According to LAK on r²SCAN geometries, an O atom (bonded to 1 Ga and 2 Zn; 2.10 Å from the defect) at an O vacancy with one H 3.6 Å away (charge -1; as H on metal; the missing O was bonded to 2 Ga and 1 Zn; the metals nearest to the vacant site are Ga at 1.5 Å, Ga at 1.6 Å, Zn at 2.1 Å, Ga at 3.2 Å and Ga at 3.2 Å) in a-GaZnO (Ga:Zn = 2:1) (remark: such values missed their lab check; a learned potential made the glass; metals trap two of the electrons; includes a lasting rearrangement of the glass) has a quadrupole coupling C_Q of ¹⁷O of 4.06 MHz.
At the LAK on r²SCAN geometries level, an O atom (bonded to 2 In and 2 Zn; 2.89 Å from the defect) at an O vacancy holding one H (charge -1; as H on metal; the missing O was bonded to 2 In and 1 Ga; nearest metals In at 2.0 Å, In at 2.1 Å, Ga at 2.1 Å, Zn at 2.7 Å and Zn at 3.2 Å) in amorphous 2:1:1 indium-gallium-zinc oxide (remark: such values missed their lab check; a learned potential made the glass; it may ionize in a larger cell; metals trap two of the electrons, and in HSE06 such forms are almost never as stable as charge +1) shows a quadrupole coupling C_Q of ¹⁷O of 1.29 MHz.
At the DFT (r2SCAN) level, an O atom (bonded to 2 In and 1 Ga; 3.72 Å from the defect) at interstitial H (charge -1; as a hydroxyl; nearest metals Ga at 2.2 Å, Zn at 2.4 Å, Zn at 2.5 Å, Ga at 2.5 Å and Zn at 2.6 Å) in amorphous In-Ga-Zn oxide (In:Ga:Zn = 1:2:1) (remark: such values missed their lab check; a learned potential made the glass; metals trap two of the electrons, and in HSE06 such forms are almost never as stable as charge +1; includes a lasting rearrangement of the glass) shows a quadrupole coupling C_Q of ¹⁷O of 5.08 MHz and a field-gradient asymmetry η of 0.28.
According to LAK on r²SCAN geometries, an O atom (neighbours Zn at 1.97 Å (which has 4 O), In at 2.15 Å (4 O), In at 2.22 Å (6 O), In at 2.34 Å (6 O); 2.69 Å from the defect) at an O vacancy (charge +2; the missing O was bonded to 3 In; nearest metals In at 2.0 Å, In at 2.5 Å, In at 3.4 Å, In at 3.5 Å and In at 3.7 Å) in a-InZnO (In:Zn = 2:1) (remark: such values missed their lab check; a learned potential made the glass; the sign means little, as η is near 1) has a quadrupole coupling C_Q of ¹⁷O of 3.55 MHz and a field-gradient asymmetry η of 0.99.
According to r²SCAN with semicore states, an O atom (bonded to 3 In and 1 Ga at 1.95 to 2.30 Å) in a-InGaO (In:Ga = 2:1) (sample 4, generated by quenching, no defect introduced) (remark: such values missed their lab check; a learned potential made the glass) has a quadrupole coupling C_Q of ¹⁷O of 2.71 MHz.
According to r²SCAN with semicore states, an O atom (bonded to 4 Zn at 1.92 to 2.18 Å) in amorphous In-Zn oxide (In:Zn = 1:5) (defect-free, quenched sample 5) (remark: such values missed their lab check; a learned potential made the glass) has a quadrupole coupling C_Q of ¹⁷O of 5.07 MHz.
According to LAK on r²SCAN geometries, an O atom (neighbours In at 2.08 Å (which has 5 O), In at 2.20 Å (6 O), In at 2.29 Å (5 O), In at 2.45 Å (6 O); 2.32 Å from the defect) at an O vacancy (charge +2; the missing O was bonded to 4 In; nearest metals In at 2.5 Å, In at 2.5 Å, In at 2.5 Å, In at 2.7 Å and In at 3.5 Å) in amorphous In2O3 (remark: such values missed their lab check; a learned potential made the glass) has a quadrupole coupling C_Q of ¹⁷O of 3.66 MHz and a field-gradient asymmetry η of 0.30.
According to DFT (r2SCAN), an O atom (bonded to 3 In and 1 Zn; 2.81 Å from the defect) at an O vacancy (charge +2; the missing O was bonded to 2 In and 1 Ga; nearest metals Ga at 2.2 Å, In at 2.3 Å, In at 2.4 Å, Zn at 3.0 Å and In at 3.0 Å) in amorphous 4:1:1 indium-gallium-zinc oxide (remark: such values missed their lab check; a learned potential made the glass; includes a lasting rearrangement of the glass) has a quadrupole coupling C_Q of ¹⁷O of -2.13 MHz and a field-gradient asymmetry η of 0.71.
According to r²SCAN with semicore states, an O atom (bonded to 1 In and 2 Ga at 1.82 to 2.25 Å) in amorphous 3:2:1 indium-gallium-zinc oxide (sample 5, generated by quenching, no defect introduced) (remark: such values missed their lab check; a learned potential made the glass) has a quadrupole coupling C_Q of ¹⁷O of 5.38 MHz.
At the HSE06 on r²SCAN geometries level, an O atom (neighbours Ga at 1.75 Å (which has 3 O), In at 2.15 Å (5 O), In at 2.26 Å (7 O); 2.79 Å from the defect) at an O vacancy (charge +2; the missing O was bonded to 2 Ga; nearest metals Ga at 2.2 Å, Ga at 2.7 Å, Ga at 2.9 Å, In at 3.4 Å and In at 3.5 Å) in a-InGaO (In:Ga = 1:2) (remark: such values missed their lab check; a learned potential made the glass) shows a quadrupole coupling C_Q of ¹⁷O of 7.00 MHz and a field-gradient asymmetry η of 0.56.
At the LAK on r²SCAN geometries level, an O atom (bonded to 4 In at 2.11 to 2.18 Å) in amorphous 10:1:1 indium-gallium-zinc oxide (sample 6, generated by quenching, no defect introduced) (remark: such values missed their lab check; a learned potential made the glass) shows a quadrupole coupling C_Q of ¹⁷O of 1.95 MHz.
According to LAK on r²SCAN geometries, an O atom (bonded to 2 In and 2 Zn; 3.16 Å from the defect) at an O vacancy holding one H (charge +1; as H on metal; the missing O was bonded to 3 In and 1 Zn; nearest metals In at 2.0 Å, Zn at 2.3 Å, In at 2.4 Å, In at 2.5 Å and Zn at 2.8 Å) in amorphous 2:1:3 indium-gallium-zinc oxide (remark: such values missed their lab check; a learned potential made the glass) has a quadrupole coupling C_Q of ¹⁷O of -2.03 MHz.
According to r²SCAN with semicore states, an O atom (bonded to 2 In and 2 Ga at 1.88 to 2.26 Å) in amorphous 2:3:1 indium-gallium-zinc oxide (sample 3, generated by quenching, no defect introduced) (remark: such values missed their lab check; a learned potential made the glass) has a quadrupole coupling C_Q of ¹⁷O of 2.99 MHz.
According to HSE06 on r²SCAN geometries, an O atom (bonded to 2 In and 1 Zn; to 3 In and 1 Zn without the defect; 3.60 Å from the defect) at interstitial H (charge -1; as a hydroxyl; nearest metals Zn at 2.4 Å, Zn at 2.5 Å, Zn at 2.6 Å, Zn at 2.8 Å and In at 3.3 Å) in amorphous In-Zn oxide (In:Zn = 1:1) (remark: such values missed their lab check; a learned potential made the glass; it may ionize in a larger cell; metals trap two of the electrons, and in HSE06 such forms are almost never as stable as charge +1; the sign means little, as η is near 1) has a quadrupole coupling C_Q of ¹⁷O of 3.81 MHz.
According to r²SCAN with semicore states, an O atom (bonded to 3 In at 2.07 to 2.11 Å) in amorphous In-Zn oxide (In:Zn = 5:1) (defect-free, quenched sample 6) (remark: such values missed their lab check; a learned potential made the glass) has a quadrupole coupling C_Q of ¹⁷O of 5.96 MHz.
According to DFT (r2SCAN), an O atom (bonded to 2 Ga and 1 Zn; 3.12 Å from the defect) at interstitial H (charge -1; as a hydroxyl; nearest metals Ga at 2.5 Å, Zn at 2.5 Å, Ga at 2.6 Å, Ga at 2.7 Å and Ga at 2.9 Å) in a-GaZnO (Ga:Zn = 5:1) (remark: such values missed their lab check; a learned potential made the glass; metals trap two of the electrons) has a quadrupole coupling C_Q of ¹⁷O of 6.11 MHz and a field-gradient asymmetry η of 0.10.